Computed values

At the PET-OMat-S (machine-learned potential) level, Sn<sub>3</sub>Cd<sub>5</sub>S<sub>8</sub> [Pmm2] shows a B<sub>0</sub> of 60 GPa. According to DFT-HSE06, TiHf<sub>2</sub>O<sub>6</sub>(0 0 1) [P4<sub>2</sub>/mnm] (9.4 Å film) has a surface formation energy of 1.95 J m⁻². At the LDA+U level, Co substituting for Li in LiNbO2 [P63/mmc] (1 in 8) shows a computed width of the largest electronic gap close to E<sub>F</sub> of 1.366 eV and a computed HOMO-LUMO gap of 1.366 eV. At the DFT-PBEsol level, the (001) surface of TiPdAu2 [Pmmn] (9.9 Å film) shows an average DOS within approximately ±0.2 eV of the Fermi level of 0.829 states/eV per atom. At the DFT-PBEsol level, a slab model of the (10-10) surface of Al<sub>3</sub>Co<sub>2</sub>RhHf<sub>3</sub> (about 12 Å thick (on the ordered crystal's own axes), with Ti for the outermost Hf) shows an average DOS within approximately ±0.2 eV of the Fermi level of 0.794 states/eV per atom. According to HISS+SOC, SnFrAs(10-10) [P6<sub>3</sub>mc] (3.7 Å film) has a computed smallest direct gap of 1.317 eV. According to DFT-PBEsol, a neutral palladium vacancy in palladium(II) oxychloride (Pd<sub>2</sub>OCl<sub>2</sub>) [I4<sub>1</sub>/amd] (30-atom cell) (remark: doubtful: the moment doesn't fit the electron count, so bands are partly filled on this k-mesh) has a computed width of the largest electronic gap close to E<sub>F</sub> of 0.556 eV and a computed HOMO-LUMO gap of 0.000 eV. At the mBEEF level, In7GaGeP7 [P1] (far pair) shows a computed width of the largest electronic gap close to E<sub>F</sub> of 0.554 eV and a computed HOMO-LUMO gap of 0.000 eV. At the DFT-r2SCAN level, a neutral lead vacancy in CdPb<sub>2</sub>S<sub>3</sub> [P-3m1] (24-atom cell) shows an average nearest-neighbor outward relaxation at the defect site of 0.163 Å and a max. displacement of host atoms of 0.232 Å. According to r2SCAN+SOC, a rhenium dopant on a tungsten site in ditungsten boride (W<sub>2</sub>B) [I4/mcm] (1 in 16) has an average DOS within approximately ±0.4 eV of the Fermi level of 0.494 states/eV per atom. At the DFT-r2SCAN level, a neutral tin vacancy in Sn<sub>2</sub>Pd<sub>4</sub>ScMg [R-3m] (32-atom cell, from the pure elements) shows a formation energy E<sub>f</sub> of 2.32 eV. According to optB88-vdW, SnIrHf(1 1 0) [F-43m] (8.9 Å film) has an E<sub>vac</sub> − E<sub>F</sub> of 3.97 eV.